DFT results

AlSr3N3 in P6_3/m by PBEsol → formation energy -0.9 eV/atom
CaCu5 in P6/mmm by PBE (remark: doubtful: it includes the strain energy of another functional's geometry) → formation energy -0.1 eV/atom
Hf6W6BiSb3 in R3 by AM05 (remark: doubtful: it includes the strain energy of another functional's geometry) → formation energy 0.1 eV/atom
Pt4GeSi3 in P21/m by TPSS (remark: doubtful: it includes the strain energy of another functional's geometry) → formation energy -0.6 eV/atom
ordered Pt3Li3ZnSn0.5Ge0.5 in Fmm2 by r2SCAN (remark: doubtful: it includes the strain energy of another functional's geometry) → formation energy -0.5 eV/atom
RuNi3Si8 in Pm-3m by PET-OMat-S (machine-learned potential) → formation energy -0.4 eV/atom
FeCuLi4Cl8 in C2/m by BLYP (remark: doubtful: it includes the strain energy of another functional's geometry) → formation energy -1.4 eV/atom
Cd2MgK3F9 in P-3m1 by r2SCAN → formation energy -3.0 eV/atom